{"compound": "unimolecular decomposition of MoOS2(g) to MoOS(g) and S(g)", "method": "ωB97M-V//ωB97X-D3(BJ)", "remark": "not checked against measurements", "bond dissociation energy D_0 [eV]": 3.97}
{"compound": "reaction N2* → 2 N* on Ni/Si-terminated NiSi(010) (axes b < a < c)", "method": "harmonic transition-state theory on rev-vdW-DF2", "remark": "this method missed its lab check on barriers; a much lower path may exist", "log10 of the forward rate constant in s⁻¹ at 200 °C": -4.5, "log10 of the forward rate constant in s⁻¹ at 300 °C": -1.7, "log10 of the forward rate constant in s⁻¹ at 400 °C": 0.2, "log10 of the backward rate constant in site⁻¹ s⁻¹ at 300 °C and unit coverages": -15.5, "log10 of the reactive sticking probability at 300 °C": -14.2}
{"compound": "Nb(110) with 4.9×10¹⁴ Cl/cm² on its terrace", "system": "etch step *NbO + *Cl → NbOCl(g) (the Nb is an adatom, and takes Cl from the terrace), 1.23 nm² cell", "method": "rev-vdW-DF2//r2SCAN+rVV10", "remark": "not checked against measurements; its electronic state is in doubt; the open-shell product is less sure", "overall reaction energy to the desorbed products [eV]": 5.28}
{"compound": "elementary step N2H4* → NH2NH* + H* on Br-covered Mo(110) with 6.2 preadsorbed Br atoms per nm²", "system": "1.12 nm² cell", "method": "r2SCAN+rVV10//rev-vdW-DF2", "remark": "the same calculation in rev-vdW-DF2 missed its lab check on clean surfaces' barriers; any barrier to entering the layer is left out", "transition-state energy referenced to the vapour-phase reactant [eV]": -0.84}
{"compound": "interstitial N atom at the (310) boundary of a Σ5 [001] symmetric tilt bicrystal of CsCl-type RuAl", "system": "3.55 solute atoms per nm²", "method": "r²SCAN", "d_min(N-Al) [Å]": 1.82, "d_min(N-Ru) [Å]": 2.12, "net atomic charge of the N solute from Bader analysis [e]": -2.08, "dilation normal to the GB plane relative to the clean GB [Å]": 0.12}
{"compound": "gas-phase reaction cyclo[CH(SiI3)CHCHCHCH] → cyclo[CHCHCHCHCHI] + SiI2", "method": "r2SCAN-D4//PBE0-D3(BJ)", "remark": "the same calculation in ωB97M-V missed its lab check on main-group barriers; the saddle lies below the separated products", "Eyring activation enthalpy at 298 K (single step) [kJ mol⁻¹]": 228.4}
{"compound": "alpha-quartz silica", "space_group": "P3_221", "system": "pair made of As incorporated on the Si sublattice and B incorporated on the Si sublattice (AsSi–BSi), charge -1, spin 1/2, about C1 symmetry, nucleus: Si with 4 O at 1.60 to 1.63 Å, 3.19 Å from the atom with the most spin", "method": "r2SCAN on HSE06 geometries", "remark": "this charge is never the stable one; the isotropic part lacks core polarization", "Si-29 contact hyperfine constant [MHz]": -5.22, "²⁹Si dipolar hyperfine coupling T (A∥ = a_iso + 2T) [MHz]": -2.33}
{"compound": "hydroxylated m-HfO2(-111) slab with 2.3 singly coordinated and 2.3 bridge-bonded OH groups per nm² of surface", "system": "C atom (in C6H16HfN2; bonded to 2 H, N and C; C-N 1.45 Å, C-C 1.52 Å) of the adsorbed product of the step O-H* + O-Hf(NEtMe)3* → (O)2Hf(NEtMe)2* + HNEtMe (earlier: Hf(NEtMe)4 binds at O-H and loses NEtMe as HNEtMe), coverage 0.76 per nm²", "method": "HSE06 ΔSCF on r2SCAN+rVV10 geometries", "remark": "its lab check passed, but had no case like this; the product may have lower forms", "carbon 1s ionisation energy referred to the adsorbate-free surface's vacuum level after calibration against a single measured line [eV]": 290.76}
{"compound": "diffusion of the pair of substitutional S and a vacancy on Al sites in bulk CsCl-type IrAl", "method": "GGA-PBEsol", "remark": "not checked against measurements", "activation energy for migration [eV]": 2.14}
{"compound": "electron-impact cracking of RhBr2 gas to RhBr⁺ + Br + 2e⁻", "method": "r2SCAN-D4//ωB97X-D3(BJ)", "remark": "not checked against measurements; includes a large, rough spin-orbit shift", "thermochemical reaction threshold ΔE(0 K) [eV]": 11.49}
{"compound": "reaction Ru(dmbd)(CO)3* → Ru(dmbd)(CO)2* + CO* on Ru(0001) precovered with 10.1 H per nm²", "system": "1.59 nm² cell, dmbd: 2,3-dimethylbutadiene", "method": "rev-vdW-DF2", "remark": "the search may have missed a lower arrangement of the layer", "Ru-C bond length in the transition state (breaking bond) [Å]": 2.19, "magnitude of the TS imaginary frequency with the slab atoms held fixed [cm^-1]": 13, "net atomic Bader charges summed over the adsorbate in the transition state [e]": -0.77, "zero-point energy correction to the forward activation energy [eV]": 0.02}
{"compound": "amorphous In-Zn oxide (In:Zn = 1:1)", "system": "In atom (bonded to 5 O at 2.03 to 2.21 Å), defect-free, quenched sample 3", "method": "LAK on r2SCAN geometries", "remark": "such values missed their lab check, which had only other elements; a learned potential made the glass", "C_Q(¹¹⁵In) [MHz]": -117}
{"compound": "the gas-phase dissociative electron attachment e⁻ + GeCl2(NMe3) → GeCl(NMe3) + Cl⁻", "method": "ωB97M-V//ωB97X-D3(BJ)", "remark": "not checked against measurements", "thermochemical reaction threshold ΔE(0 K) [eV]": 0.61}
{"compound": "Zr at the Σ9 (221)[1-10] symmetric tilt grain boundary in fcc Cu", "system": "one solute atom per 0.77 nm²", "method": "RPBE", "remark": "the same calculation in r2SCAN missed its lab check", "impurity segregation energy from substitutional solution in bulk copper, energetically most favourable site (negative if bound) [eV]": -0.58}
{"compound": "Si(100)-(2×1) passivated with one Cl per dimer atom (two per dimer)", "system": "etch step (*Ge)(*Si)(*SiCl)SiCl + Cl2(g) → (*Ge)(*Si)SiCl2 + *SiCl2 (Cl2 breaking the Si-Si dimer bond; Ge in place of one of the site's Si neighbours), 1.18 nm² cell", "method": "ωB97M-V//r2SCAN+rVV10", "remark": "not checked against measurements", "E_ads before reaction (negative = bound) [eV]": -0.17, "energy change from the separated reactants to the product [eV]": -1.85}
{"compound": "unsupported w-GaN(11-20) film (P6_3mc, 3 cation layers)", "system": "bare", "method": "r2SCAN+rVV10", "remark": "not checked against measurements", "average bond length in cation layer 1 from the surface (averaged over both surfaces) [Å]": 1.880, "average bond length in cation layer 2 from the surface (averaged over both surfaces) [Å]": 1.953}
{"compound": "metal-ferroelectric-metal stack of (001)-oriented P4mm BaTiO3 and Ir(001) electrodes at zero bias", "system": "16 cation planes thick, ending in TiO2 below and BaO above, fcc Ir strained to fit the film, abrupt single-domain model", "method": "r2SCAN+rVV10", "remark": "not checked against measurements", "minimum in-plane principal strain applied to the electrode to match the film (positive for tension) [%]": 3.1, "higher principal epitaxial strain of the electrode on the film (tensile positive) [%]": 3.1}
{"compound": "wurtzite AlN with 16.7% Zn and 16.7% Ti on the cation sublattice", "system": "(0001) film at +2% biaxial strain, one quasi-random Al32Zn8Ti8N48 cell", "method": "r2SCAN+rVV10", "average Born effective charge of N perpendicular to the c axis [e]": -2.68, "mean transverse (Born) effective charge Z*T of N for displacement and polarization along c [e]": -2.89}
{"compound": "amorphous multicomponent oxide with In, Ga and Zn cations in a mole ratio of 1:2:1", "system": "Ga atom (neighbours O at 1.84, 1.85 and 1.92 Å; H at 1.58 Å; nearest metal Zn at 3.00 Å; 1.58 Å from the defect) at interstitial H (charge -1; as H on metal; nearest metals Ga at 1.6 Å, Zn at 2.1 Å, Ga at 2.7 Å, Ga at 3.1 Å and Ga at 3.2 Å)", "method": "HSE06 on r2SCAN geometries", "remark": "such values missed their lab check; a learned potential made the glass; usually not the lowest form at this charge; includes a lasting rearrangement of the glass", "⁷¹Ga NMR quadrupolar coupling parameter C_Q [MHz]": -23.3, "electric field gradient asymmetry parameter": 0.83}
{"compound": "amorphous InGaZnO4 generated with a cooling rate of 3 K/ps", "system": "O atom (bonded to 1 In, 2 Ga and 1 Zn; 3.53 Å from the defect) at interstitial H (charge -1; as a hydroxyl; nearest metals Zn at 2.5 Å, Ga at 2.7 Å, Ga at 2.8 Å, Zn at 2.8 Å and In at 2.9 Å)", "method": "r²SCAN", "remark": "not checked against measurements; a learned potential made the glass; metals trap two of the electrons, and in HSE06 such forms are almost never as stable as charge +1; without the cell's charged background, about 0.2 eV higher per unit of positive charge; with the core hole its sign may differ", "initial-state O 1s core-level binding energy shift relative to the O average in the defect-free film [eV]": 0.04, "initial-state O 1s core-level binding energy shift relative to the same atom in the defect-free structure [eV]": -0.01}
{"compound": "In-Ga-O in the amorphous phase (In:Ga at. ratio 1:1)", "system": "O atom (neighbours Ga at 1.83 Å (which has 4 O), In at 2.14 Å (4 O), In at 2.17 Å (6 O); 2.18 Å from the defect) at an O vacancy (charge +2; the missing O was bonded to 1 In and 2 Ga; nearest metals Ga at 2.3 Å, Ga at 2.3 Å, Ga at 2.6 Å, Ga at 2.8 Å and In at 3.1 Å), 1 eV broadening, energy scale calibrated to ZnO's measured peak", "method": "r2SCAN with half a core hole", "remark": "such values missed their lab check; a learned potential made the glass", "oxygen K-edge absorption peak energy (5th of 5 peaks) [eV]": 543.4}
{"compound": "SiHCl(ads) → SiH(ads) + Cl(ads) on CoSi(100) with mixed Co/Si termination", "method": "rev-vdW-DF2", "Si-Cl bond length in the transition state (breaking bond) [Å]": 2.70, "magnitude of the TS imaginary frequency with the slab atoms held fixed [cm^-1]": 27, "net atomic Bader charges summed over the adsorbate in the transition state [e]": -0.18, "zero-point energy correction to the forward activation energy [eV]": -0.02}
{"compound": "reaction H2* + Cl* → HCl* + H* on Al/Ni-terminated NiAl(110) precovered with 8.5 Cl per nm²", "system": "0.94 nm² cell", "method": "harmonic transition-state theory on r2SCAN+rVV10//rev-vdW-DF2", "remark": "the same calculation in rev-vdW-DF2 missed its lab check on clean surfaces' barriers; the barrier may be too high, as the path starts above the reactants' lowest state; the layer rearranges into a higher form than its reference, and a lower one may exist", "log10 of the forward rate constant in s⁻¹ at 200 °C, per site at unit coverages": -2.5, "log10 of the forward rate constant in s⁻¹ at 300 °C, per site at unit coverages": -0.5, "log10 of the forward rate constant in s⁻¹ at 400 °C, per site at unit coverages": 1.0, "log10 of the backward rate constant in site⁻¹ s⁻¹ at 300 °C and unit coverages": 3.7}
{"compound": "the gas-phase dissociative electron attachment e⁻ + ZnCl(OH) → ZnCl⁻ + OH", "method": "ωB97M-V//ωB97X-D3(BJ)", "remark": "not checked against measurements", "thermochemical reaction threshold ΔE(0 K) [eV]": 1.97}